* Th$_3$Cs$_2$Te$_6$ (001) (space group C2/m): r²SCAN+rVV10 workfunction 0.75 eV
* Co$_6$Y$_{12}$Si (321) (space group Im-3): r2SCAN meta-GGA workfunction 3.22 eV
* NiU$_2$C$_3$ (101) (space group Pnma): r2SCAN meta-GGA workfunction 3.02 eV
* MgCoGa2 (space group Cmcm), (001) surface, no spin: r2SCAN meta-GGA workfunction 4.29 eV
* RuMg$_2$Y$_3$ (110) (space group Cmmm): r2SCAN meta-GGA workfunction 3.12 eV
* Co4Pd5 (space group I4/mmm), (100) surface: r2SCAN meta-GGA workfunction 4.55 eV
* GaZr$_4$C$_3$ (10-10) (space group P6$_3$/mmc): GGA-PBEsol workfunction 3.47 eV
* AlFe$_7$ (114) (space group I4/mmm): r2SCAN meta-GGA workfunction 4.78 eV